First-principles data

Calculations on HfO6Sr2Zr [Pmm2] with optB88-vdW (remark: doubtful) yield a hole effective mass (harmonic mean over directions) of 1.259 m0.

With PBE+D3, we obtain for rutile-type zinc(II) fluoride (+3% uniaxial deformation along [001]) (remark: doubtful) a hole effective mass (harmonic mean over directions) of 3.478 m0.

With r2SCAN, we obtain for Cl3LiTl [Fm-3m] a hole effective mass (harmonic mean over directions) of 0.594 m0.

With PBE+D3(BJ), we obtain for PtS2Se2Zr [P2/m] a hole effective mass (harmonic mean over directions) of 0.480 m0, an arithmetic mean of the Voigt and Reuss shear moduli of 22.36 GPa, a polycrystalline Young's modulus (Hill) of 56.26 GPa and a Voigt-Reuss-Hill Poisson ratio ν_VRH of 0.258.